1. CaPd2Sn [Pmmn]: DFT (LDA) (remark: doubtful: it includes the strain energy of another functional's geometry) energy of formation -0.73 eV per atom
2. Cd8SeTe7 [Fmm2]: DFT-r2SCAN computed widest gap near the Fermi level 1.091 eV, computed gap between filled and empty levels 1.091 eV